First-principles data

Compound  Space group  Theory  Result
Sr2InNbO6  P21/c  DFT-r2SCAN  Nb rms displacement from equilibrium along a, ⟨u_a²⟩^(1/2), at 298 K 0.057 Å; b-axis RMS displacement of Nb at 298 K 0.057 Å; Nb c-axis RMS displacement at 298 K 0.057 Å; O rms displacement from equilibrium along a, ⟨u_a²⟩^(1/2), at 298 K 0.087 Å; b-axis RMS displacement of O at 298 K 0.092 Å; O c-axis RMS displacement at 298 K 0.089 Å
Ac1 Pa1 S4  P4/mmm  r²SCAN+rVV10  Ac c-axis RMS displacement at 298 K 0.086 Å; rms thermal displacement of Ac atoms normal to the c axis at 298 K 0.093 Å; Pa c-axis RMS displacement at 298 K 0.087 Å; rms thermal displacement of Pa atoms normal to the c axis at 298 K 0.079 Å; S c-axis RMS displacement at 298 K 0.094 Å; rms thermal displacement of S atoms normal to the c axis at 298 K 0.099 Å
Al1 La1 O6 Pt1  P312  DFT-r2SCAN  La c-axis RMS displacement at 298 K 0.068 Å; rms thermal displacement of La atoms normal to the c axis at 298 K 0.100 Å; Pt c-axis RMS displacement at 298 K 0.068 Å; rms thermal displacement of Pt atoms normal to the c axis at 298 K 0.060 Å; Al c-axis RMS displacement at 298 K 0.086 Å; rms thermal displacement of Al atoms normal to the c axis at 298 K 0.070 Å
N5 Sc4 Ti1  I4/mmm  DFT-r2SCAN  Sc c-axis RMS displacement at 298 K 0.055 Å; rms thermal displacement of Sc atoms normal to the c axis at 298 K 0.053 Å; Ti c-axis RMS displacement at 298 K 0.053 Å; rms thermal displacement of Ti atoms normal to the c axis at 298 K 0.073 Å; N c-axis RMS displacement at 298 K 0.060 Å; rms thermal displacement of N atoms normal to the c axis at 298 K 0.060 Å
ZrTiS4  P2/m  r²SCAN+rVV10  S rms displacement from equilibrium along a, ⟨u_a²⟩^(1/2), at 298 K 0.090 Å; b-axis RMS displacement of S at 298 K 0.083 Å; S c-axis RMS displacement at 298 K 0.093 Å
Ag1 Cr1 Hf1 S4  Imma  DFT-r2SCAN  Hf rms displacement from equilibrium along a, ⟨u_a²⟩^(1/2), at 298 K 0.113 Å; b-axis RMS displacement of Hf at 298 K 0.098 Å; Hf c-axis RMS displacement at 298 K 0.103 Å; S rms displacement from equilibrium along a, ⟨u_a²⟩^(1/2), at 298 K 0.091 Å; b-axis RMS displacement of S at 298 K 0.095 Å; S c-axis RMS displacement at 298 K 0.093 Å
MnAsO₄ (manganese(III) arsenate)  P2₁/c  r²SCAN+U  Mn rms displacement from equilibrium along a, ⟨u_a²⟩^(1/2), at 298 K 0.088 Å; b-axis RMS displacement of Mn at 298 K 0.079 Å; Mn c-axis RMS displacement at 298 K 0.069 Å; As rms displacement from equilibrium along a, ⟨u_a²⟩^(1/2), at 298 K 0.066 Å; b-axis RMS displacement of As at 298 K 0.064 Å; As c-axis RMS displacement at 298 K 0.070 Å
ZnNiFe4O8  R3m  r²SCAN+U  O c-axis RMS displacement at 298 K 0.071 Å; rms thermal displacement of O atoms normal to the c axis at 298 K 0.071 Å
Sr3As4  Fdd2  r²SCAN+rVV10  Sr rms displacement from equilibrium along a, ⟨u_a²⟩^(1/2), at 298 K 0.104 Å; b-axis RMS displacement of Sr at 298 K 0.103 Å; Sr c-axis RMS displacement at 298 K 0.104 Å; As rms displacement from equilibrium along a, ⟨u_a²⟩^(1/2), at 298 K 0.107 Å; b-axis RMS displacement of As at 298 K 0.101 Å; As c-axis RMS displacement at 298 K 0.100 Å
Ga2 O5 Ti1  C2/c  DFT-r2SCAN  O rms displacement from equilibrium along a, ⟨u_a²⟩^(1/2), at 298 K 0.079 Å; b-axis RMS displacement of O at 298 K 0.073 Å; O c-axis RMS displacement at 298 K 0.074 Å
B2 S2 Se1  I4₁md  DFT-r2SCAN  B c-axis RMS displacement at 298 K 0.076 Å; rms thermal displacement of B atoms normal to the c axis at 298 K 0.075 Å; Se c-axis RMS displacement at 298 K 0.074 Å; rms thermal displacement of Se atoms normal to the c axis at 298 K 0.091 Å; S c-axis RMS displacement at 298 K 0.070 Å; rms thermal displacement of S atoms normal to the c axis at 298 K 0.069 Å
Fe1 Mg14 O16 Sr1  Pmmm  r²SCAN+U  Fe rms displacement from equilibrium along a, ⟨u_a²⟩^(1/2), at 298 K 0.062 Å; b-axis RMS displacement of Fe at 298 K 0.056 Å; Fe c-axis RMS displacement at 298 K 0.071 Å; O rms displacement from equilibrium along a, ⟨u_a²⟩^(1/2), at 298 K 0.072 Å; b-axis RMS displacement of O at 298 K 0.075 Å; O c-axis RMS displacement at 298 K 0.081 Å
La4 N2 Se3  C2/c  r²SCAN+rVV10  La rms displacement from equilibrium along a, ⟨u_a²⟩^(1/2), at 298 K 0.081 Å; b-axis RMS displacement of La at 298 K 0.079 Å; La c-axis RMS displacement at 298 K 0.088 Å; N rms displacement from equilibrium along a, ⟨u_a²⟩^(1/2), at 298 K 0.088 Å; b-axis RMS displacement of N at 298 K 0.086 Å; N c-axis RMS displacement at 298 K 0.094 Å
La1 N2 Pa1 Te1  I4mm  DFT-r2SCAN  Te c-axis RMS displacement at 298 K 0.096 Å; rms thermal displacement of Te atoms normal to the c axis at 298 K 0.102 Å
PBr₇ (phosphorus heptabromide)  Pnma  r²SCAN+rVV10  P rms displacement from equilibrium along a, ⟨u_a²⟩^(1/2), at 298 K 0.187 Å; b-axis RMS displacement of P at 298 K 0.196 Å; P c-axis RMS displacement at 298 K 0.195 Å; Br rms displacement from equilibrium along a, ⟨u_a²⟩^(1/2), at 298 K 0.216 Å; b-axis RMS displacement of Br at 298 K 0.221 Å; Br c-axis RMS displacement at 298 K 0.222 Å
Ba2 Cd2 Cu2 S5  C2/m  DFT-r2SCAN  Cd rms displacement from equilibrium along a, ⟨u_a²⟩^(1/2), at 298 K 0.110 Å; b-axis RMS displacement of Cd at 298 K 0.113 Å; Cd c-axis RMS displacement at 298 K 0.146 Å; S rms displacement from equilibrium along a, ⟨u_a²⟩^(1/2), at 298 K 0.117 Å; b-axis RMS displacement of S at 298 K 0.102 Å; S c-axis RMS displacement at 298 K 0.112 Å
O9 P2 V1 Zn2  I4cm  r²SCAN+U  O c-axis RMS displacement at 298 K 0.141 Å; rms thermal displacement of O atoms normal to the c axis at 298 K 0.121 Å
Fe-langasite Ba₃Fe₃NbSi₂O₁₄  -  r²SCAN+U  Ba c-axis RMS displacement at 298 K 0.091 Å; rms thermal displacement of Ba atoms normal to the c axis at 298 K 0.090 Å; Fe c-axis RMS displacement at 298 K 0.077 Å; rms thermal displacement of Fe atoms normal to the c axis at 298 K 0.081 Å; Nb c-axis RMS displacement at 298 K 0.071 Å; rms thermal displacement of Nb atoms normal to the c axis at 298 K 0.084 Å
O8 Se2 Sr1 Zn1  R3̄  DFT-r2SCAN  O c-axis RMS displacement at 298 K 0.121 Å; rms thermal displacement of O atoms normal to the c axis at 298 K 0.109 Å
Ag₃Cr(NH₃)₆(CN)₆·2H₂O  P1̄  r²SCAN+rVV10  C rms displacement from equilibrium along a, ⟨u_a²⟩^(1/2), at 298 K 0.180 Å; b-axis RMS displacement of C at 298 K 0.195 Å; C c-axis RMS displacement at 298 K 0.181 Å; O rms displacement from equilibrium along a, ⟨u_a²⟩^(1/2), at 298 K 0.213 Å; b-axis RMS displacement of O at 298 K 0.176 Å; O c-axis RMS displacement at 298 K 0.194 Å
Sr4GaRuO8  Cmmm  DFT-r2SCAN  Sr rms displacement from equilibrium along a, ⟨u_a²⟩^(1/2), at 298 K 0.084 Å; b-axis RMS displacement of Sr at 298 K 0.066 Å; Sr c-axis RMS displacement at 298 K 0.084 Å; Ga rms displacement from equilibrium along a, ⟨u_a²⟩^(1/2), at 298 K 0.059 Å; b-axis RMS displacement of Ga at 298 K 0.064 Å; Ga c-axis RMS displacement at 298 K 0.059 Å
Ho₂O₂S (holmium oxysulfide)  P3̄m1  DFT-r2SCAN  Ho c-axis RMS displacement at 298 K 0.062 Å; rms thermal displacement of Ho atoms normal to the c axis at 298 K 0.061 Å; O c-axis RMS displacement at 298 K 0.070 Å; rms thermal displacement of O atoms normal to the c axis at 298 K 0.073 Å; S c-axis RMS displacement at 298 K 0.068 Å; rms thermal displacement of S atoms normal to the c axis at 298 K 0.074 Å
Ba1 Ca1 F7 Fe1  P2/c  r²SCAN+U  Ba rms displacement from equilibrium along a, ⟨u_a²⟩^(1/2), at 298 K 0.107 Å; b-axis RMS displacement of Ba at 298 K 0.111 Å; Ba c-axis RMS displacement at 298 K 0.095 Å; Ca rms displacement from equilibrium along a, ⟨u_a²⟩^(1/2), at 298 K 0.087 Å; b-axis RMS displacement of Ca at 298 K 0.088 Å; Ca c-axis RMS displacement at 298 K 0.091 Å
Ag1 O6 Pt1 Sr3  R3̄c  DFT-r2SCAN  Ag c-axis RMS displacement at 298 K 0.065 Å; rms thermal displacement of Ag atoms normal to the c axis at 298 K 0.170 Å; Sr c-axis RMS displacement at 298 K 0.081 Å; rms thermal displacement of Sr atoms normal to the c axis at 298 K 0.081 Å; Pt c-axis RMS displacement at 298 K 0.055 Å; rms thermal displacement of Pt atoms normal to the c axis at 298 K 0.059 Å